Rb2S5 (P2_12_12_1); r²SCAN+rVV10; effective electron mass in the c direction 1.1 m0; a-axis electron effective mass 2.5 m0; electron effective mass along [010] 3.3 m0
HgKCsO2 (I4mm); r²SCAN; me* (∥ ab) 1.2 m0; effective electron mass in the c direction 1.1 m0
Li4CoCrO6 (C2); r²SCAN+U; electron effective mass along [010] 3.2 m0; effective electron mass at 7° to the a* axis 3.9 m0; electron m* at 7° relative to the c axis 7.5 m0
InCdNaBr6 (P312); r²SCAN+rVV10; me* (∥ ab) 0.43 m0; effective electron mass in the c direction 0.38 m0
CsCuTiSe3 (P21/m); r²SCAN+rVV10; electron effective mass along [010] 0.47 m0; [10−1]-direction electron mass 3.7 m0; electron m* at 7° relative to [101] 7.0 m0
Au2SeCl2 (P-1); r²SCAN+rVV10; electron m* at 20° relative to [1−11] 0.31 m0; electron m* at 2° relative to [1−1−1] 0.93 m0; electron m* at 31° relative to [110] 1.8 m0
Se2Br2 (Aea2); r²SCAN+rVV10; effective electron mass in the c direction 1.0 m0; electron effective mass along [010] 1.7 m0; a-axis electron effective mass 4.2 m0
Cr2NiS4 (C2/m); r²SCAN; electron mass 2° off the a-axis 1.0 m0; electron effective mass along [010] 1.8 m0; me* (2° from c*) 3.2 m0
CoYbCsO3 (Cmcm); r²SCAN+U; a-axis electron effective mass 30 m0
Sn2As2Te5 (P-3m1); r²SCAN+rVV10; me* (∥ ab) 0.083 m0; effective electron mass in the c direction 0.42 m0
C4H8K2N4NiO10 (P2_1/c); r²SCAN+U+rVV10; electron m* at 5° relative to the c axis 38 m0
Mo2FeKO8 (C2/c); r²SCAN+U; electron effective mass along [010] 1.2 m0
NaCrSnSe4 (Pm); r²SCAN+rVV10; electron mass 2° off the a-axis 0.33 m0; electron effective mass along [010] 0.52 m0; me* (2° from c*) 1.4 m0
Zn3CaO4 (Amm2); r²SCAN; a-axis electron effective mass 0.26 m0; electron effective mass along [010] 0.27 m0; effective electron mass in the c direction 0.27 m0
C10H4CuN5O2 (P-1); r²SCAN+rVV10; effective electron mass at 6° to the a* axis 1.4 m0; electron m* at 21° relative to [01−1] 2.2 m0; electron effective mass at 19° from the b axis 12 m0
C14H17N5O (P-1); r²SCAN+rVV10; effective electron mass at 27° to the a* axis 6.6 m0; electron m* at 7° relative to [110] 20 m0
C7H6N2 (P2_1); r²SCAN+rVV10; effective electron mass at 8° to the a* axis 2.1 m0; electron m* at 8° relative to the c axis 5.0 m0; electron effective mass along [010] 8.9 m0
SrSn2F6 (C2/c); r²SCAN; electron m* at 13° relative to the c axis 0.71 m0; electron effective mass along [010] 1.4 m0; effective electron mass at 13° to the a* axis 1.9 m0
HfHTeCl (R3m); r²SCAN+rVV10; me* (∥ ab) 0.86 m0; effective electron mass in the c direction 0.58 m0
CrBaF4 (I4/mcm); r²SCAN+U; me* (∥ ab) 0.73 m0; effective electron mass in the c direction 0.74 m0
AlLaO3 (Cmcm); r²SCAN; a-axis electron effective mass 0.50 m0; electron effective mass along [010] 0.50 m0; effective electron mass in the c direction 0.60 m0
C4H18Cl2CuN10O2 (P-1); r²SCAN+rVV10; electron effective mass along [010] 32 m0
PmTl2P2S7 (C2/m); r²SCAN+rVV10; electron effective mass along [010] 0.58 m0; me* (3° from c*) 1.3 m0; electron mass 3° off the a-axis 4.6 m0
ZnCaGe2O6 (C2/c); r²SCAN; me* (9° from c*) 0.35 m0; me* perpendicular to that axis 0.42 m0